Calculated properties

CrO2Cl2 + SiH2I2 → CrO2ClI + SiH2ClI (gas-phase ligand exchange) by transition-state theory with Eckart tunneling on PW6B95-D3(BJ)//ωB97X-D3(BJ) (remark: not checked against measurements) → common logarithm of the high-pressure limiting rate coefficient in cm³ molecule⁻¹ s⁻¹ at 100 °C -28.1, common logarithm of the high-pressure limiting rate coefficient in cm³ molecule⁻¹ s⁻¹ at 200 °C -25.4, common logarithm of the high-pressure limiting rate coefficient in cm³ molecule⁻¹ s⁻¹ at 300 °C -23.6, common logarithm of the high-pressure limiting rate coefficient in cm³ molecule⁻¹ s⁻¹ at 400 °C -22.3
gas-phase oxidative addition Rh(MeC(NMe)2)(CO)2 + SiH2Cl2 → Rh(MeC(NMe)2)(SiH2Cl)Cl(CO)2, Me-amd: N,N'-dimethylacetamidinate by transition-state theory with Eckart tunneling on ωB97M-V//ωB97X-D3(BJ) (remark: this method missed its lab check on rates; a lower saddle may exist; may be far slower at low pressure) → common logarithm of the high-pressure limiting rate coefficient in cm³ molecule⁻¹ s⁻¹ at 100 °C -27.0, common logarithm of the high-pressure limiting rate coefficient in cm³ molecule⁻¹ s⁻¹ at 200 °C -24.6, common logarithm of the high-pressure limiting rate coefficient in cm³ molecule⁻¹ s⁻¹ at 300 °C -23.0, common logarithm of the high-pressure limiting rate coefficient in cm³ molecule⁻¹ s⁻¹ at 400 °C -21.9
protonolysis reaction Ti(CH3)Cl3 + (CH3)2NNH2 → Ti(CH3N(CH3)NH)Cl3 + CH4 in the gas phase by transition-state theory with Eckart tunneling on CCSD(T)//ωB97X-D3(BJ) (remark: the same calculation in ωB97M-V missed its lab check on rates; its basis overbinds saddles with such heavy atoms, so the barrier is probably too low) → common logarithm of the high-pressure limiting rate coefficient in cm³ molecule⁻¹ s⁻¹ at 100 °C -20.0, common logarithm of the high-pressure limiting rate coefficient in cm³ molecule⁻¹ s⁻¹ at 200 °C -19.2, common logarithm of the high-pressure limiting rate coefficient in cm³ molecule⁻¹ s⁻¹ at 300 °C -18.6, common logarithm of the high-pressure limiting rate coefficient in cm³ molecule⁻¹ s⁻¹ at 400 °C -18.2
vapor-phase abstraction reaction between CuI and SiCl3 that yields a free Cu atom and SiCl3I by transition-state theory with Eckart tunneling on PW6B95-D3(BJ)//ωB97X-D3(BJ) (remark: not checked against measurements; overstated, as the saddle lies below the reactants) → common logarithm of the high-pressure limiting rate coefficient in cm³ molecule⁻¹ s⁻¹ at 100 °C -9.7, common logarithm of the high-pressure limiting rate coefficient in cm³ molecule⁻¹ s⁻¹ at 200 °C -10.2, common logarithm of the high-pressure limiting rate coefficient in cm³ molecule⁻¹ s⁻¹ at 300 °C -10.8, common logarithm of the high-pressure limiting rate coefficient in cm³ molecule⁻¹ s⁻¹ at 400 °C -11.3
gas-phase protolysis Pt(MeCp)(CH3)(NH2)2 + NH3 → Pt(MeCp)(NH2)3 + CH4 by transition-state theory with Eckart tunneling on PBE0-D3(BJ)//ωB97X-D3(BJ) (remark: the same calculation in ωB97M-V missed its lab check on rates) → common logarithm of the high-pressure limiting rate coefficient in cm³ molecule⁻¹ s⁻¹ at 100 °C -38.8, common logarithm of the high-pressure limiting rate coefficient in cm³ molecule⁻¹ s⁻¹ at 200 °C -33.8, common logarithm of the high-pressure limiting rate coefficient in cm³ molecule⁻¹ s⁻¹ at 300 °C -30.4, common logarithm of the high-pressure limiting rate coefficient in cm³ molecule⁻¹ s⁻¹ at 400 °C -27.9
gas-phase oxidative addition Mo(EtCp)2 + CH4 → MoH(EtCp)2(CH3) by transition-state theory with Eckart tunneling on r2SCAN-D4//ωB97X-D3(BJ) (remark: the same calculation in ωB97M-V missed its lab check on rates; needs a change of spin, so may be far slower; another path, which needs no crossing of spins, may set the rate; may be far slower at low pressure) → log10 of the singlet-channel high-pressure limiting rate coefficient in cm³ molecule⁻¹ s⁻¹ at 100 °C -22.2, log10 of the singlet-channel high-pressure limiting rate coefficient in cm³ molecule⁻¹ s⁻¹ at 200 °C -20.5, log10 of the singlet-channel high-pressure limiting rate coefficient in cm³ molecule⁻¹ s⁻¹ at 300 °C -19.4, log10 of the singlet-channel high-pressure limiting rate coefficient in cm³ molecule⁻¹ s⁻¹ at 400 °C -18.6
gas-phase reaction SiF4 + CH3CH(CH3)OH → SiF3OCH(CH3)2 + HF by transition-state theory with Eckart tunneling on ωB97M-V//ωB97X-D3(BJ) (remark: this method missed its lab check on rates) → common logarithm of the high-pressure limiting rate coefficient in cm³ molecule⁻¹ s⁻¹ at 100 °C -24.1, common logarithm of the high-pressure limiting rate coefficient in cm³ molecule⁻¹ s⁻¹ at 200 °C -22.1, common logarithm of the high-pressure limiting rate coefficient in cm³ molecule⁻¹ s⁻¹ at 300 °C -20.8, common logarithm of the high-pressure limiting rate coefficient in cm³ molecule⁻¹ s⁻¹ at 400 °C -19.8
gas-phase reaction TaF5 + HBr → TaBrF4 + HF by transition-state theory with Eckart tunneling on PBE0-D3(BJ)//ωB97X-D3(BJ) (remark: the same calculation in ωB97M-V missed its lab check on rates) → common logarithm of the high-pressure limiting rate coefficient in cm³ molecule⁻¹ s⁻¹ at 100 °C -16.0, common logarithm of the high-pressure limiting rate coefficient in cm³ molecule⁻¹ s⁻¹ at 200 °C -15.3, common logarithm of the high-pressure limiting rate coefficient in cm³ molecule⁻¹ s⁻¹ at 300 °C -14.9, common logarithm of the high-pressure limiting rate coefficient in cm³ molecule⁻¹ s⁻¹ at 400 °C -14.5
gas-phase exchange reaction between SiH[N(CH3)2]3 and AlCl3 to form SiCl[N(CH3)2]3 + AlHCl2 by transition-state theory with Eckart tunneling on PW6B95-D3(BJ)//ωB97X-D3(BJ) (remark: not checked against measurements; the pair may be trapped as a complex) → common logarithm of the high-pressure limiting rate coefficient in cm³ molecule⁻¹ s⁻¹ at 100 °C -17.4, common logarithm of the high-pressure limiting rate coefficient in cm³ molecule⁻¹ s⁻¹ at 200 °C -17.1, common logarithm of the high-pressure limiting rate coefficient in cm³ molecule⁻¹ s⁻¹ at 300 °C -16.8, common logarithm of the high-pressure limiting rate coefficient in cm³ molecule⁻¹ s⁻¹ at 400 °C -16.6
gas-phase abstraction pathway from RuF5 + CH3 to RuF4 + CH3F by transition-state theory with Eckart tunneling on PBE0-D3(BJ)//ωB97X-D3(BJ) (remark: not checked against measurements; overstated, as the saddle lies below the reactants) → common logarithm of the high-pressure limiting rate coefficient in cm³ molecule⁻¹ s⁻¹ at 100 °C -10.7, common logarithm of the high-pressure limiting rate coefficient in cm³ molecule⁻¹ s⁻¹ at 200 °C -11.2, common logarithm of the high-pressure limiting rate coefficient in cm³ molecule⁻¹ s⁻¹ at 300 °C -11.5, common logarithm of the high-pressure limiting rate coefficient in cm³ molecule⁻¹ s⁻¹ at 400 °C -11.7
Rh(CH3)F5 + Al(CH3)3 → Rh(CH3)2F4 + Al(CH3)2F (gas-phase ligand exchange) by transition-state theory with Eckart tunneling on PW6B95-D3(BJ)//ωB97X-D3(BJ) (remark: not checked against measurements; in ωB97M-V at 300 °C it's limited by collisions, so only an upper bound; a species has a lower, rearranged form; needs a change of spin, so may be far slower; a far lower saddle may exist; overstated, as the saddle lies below the reactants; the pair may be trapped as a complex; a path in another spin may be far faster; a species is a high-lying quartet, not what would really form) → log₁₀(k_∞/cm³ molecule⁻¹ s⁻¹) at 100 °C for the quartet pathway -9.5, log₁₀(k_∞/cm³ molecule⁻¹ s⁻¹) at 200 °C for the quartet pathway -9.5, log₁₀(k_∞/cm³ molecule⁻¹ s⁻¹) at 300 °C for the quartet pathway -9.4, log₁₀(k_∞/cm³ molecule⁻¹ s⁻¹) at 400 °C for the quartet pathway -9.4
the gas-phase protolysis MoO2(NH2)Br + NH3 → MoO2(NH2)2 + HBr by transition-state theory with Eckart tunneling on CCSD(T)//ωB97X-D3(BJ) (remark: the same calculation in ωB97M-V missed its lab check on rates; its basis overbinds saddles with such heavy atoms, so the barrier is probably too low) → common logarithm of the high-pressure limiting rate coefficient in cm³ molecule⁻¹ s⁻¹ at 100 °C -22.3, common logarithm of the high-pressure limiting rate coefficient in cm³ molecule⁻¹ s⁻¹ at 200 °C -20.4, common logarithm of the high-pressure limiting rate coefficient in cm³ molecule⁻¹ s⁻¹ at 300 °C -19.2, common logarithm of the high-pressure limiting rate coefficient in cm³ molecule⁻¹ s⁻¹ at 400 °C -18.3
Al(CH3)2Cl + SiH2I2 → Al(CH3)ClI + SiH2ICH3 (gas-phase ligand exchange) by transition-state theory with Eckart tunneling on CCSD(T)//ωB97X-D3(BJ) (remark: not checked against measurements; its basis overbinds saddles with such heavy atoms, so the barrier is probably too low) → common logarithm of the high-pressure limiting rate coefficient in cm³ molecule⁻¹ s⁻¹ at 100 °C -28.7, common logarithm of the high-pressure limiting rate coefficient in cm³ molecule⁻¹ s⁻¹ at 200 °C -25.9, common logarithm of the high-pressure limiting rate coefficient in cm³ molecule⁻¹ s⁻¹ at 300 °C -24.1, common logarithm of the high-pressure limiting rate coefficient in cm³ molecule⁻¹ s⁻¹ at 400 °C -22.8
gas-phase reaction SiHF2CH3 + HF → SiHF3 + CH4 by transition-state theory with Eckart tunneling on PW6B95-D3(BJ)//ωB97X-D3(BJ) (remark: the same calculation in ωB97M-V missed its lab check on rates) → common logarithm of the high-pressure limiting rate coefficient in cm³ molecule⁻¹ s⁻¹ at 100 °C -31.5, common logarithm of the high-pressure limiting rate coefficient in cm³ molecule⁻¹ s⁻¹ at 200 °C -27.8, common logarithm of the high-pressure limiting rate coefficient in cm³ molecule⁻¹ s⁻¹ at 300 °C -25.2, common logarithm of the high-pressure limiting rate coefficient in cm³ molecule⁻¹ s⁻¹ at 400 °C -23.4
the gas-phase protolysis Si(OCH3)4 + N2H4 → Si(NHNH2)(OCH3)3 + CH3OH by transition-state theory with Eckart tunneling on ωB97M-V//ωB97X-D3(BJ) (remark: this method missed its lab check on rates) → common logarithm of the high-pressure limiting rate coefficient in cm³ molecule⁻¹ s⁻¹ at 100 °C -30.3, common logarithm of the high-pressure limiting rate coefficient in cm³ molecule⁻¹ s⁻¹ at 200 °C -27.0, common logarithm of the high-pressure limiting rate coefficient in cm³ molecule⁻¹ s⁻¹ at 300 °C -24.9, common logarithm of the high-pressure limiting rate coefficient in cm³ molecule⁻¹ s⁻¹ at 400 °C -23.3
the gas-phase oxidative addition RhCp + HF → RhHCpF by transition-state theory with Eckart tunneling on PBE0-D3(BJ)//ωB97X-D3(BJ) (remark: the same calculation in ωB97M-V missed its lab check on rates; needs a change of spin, so may be far slower; may be far slower at low pressure) → log10 of the singlet-channel high-pressure limiting rate coefficient in cm³ molecule⁻¹ s⁻¹ at 100 °C -16.2, log10 of the singlet-channel high-pressure limiting rate coefficient in cm³ molecule⁻¹ s⁻¹ at 200 °C -15.5, log10 of the singlet-channel high-pressure limiting rate coefficient in cm³ molecule⁻¹ s⁻¹ at 300 °C -15.0, log10 of the singlet-channel high-pressure limiting rate coefficient in cm³ molecule⁻¹ s⁻¹ at 400 °C -14.6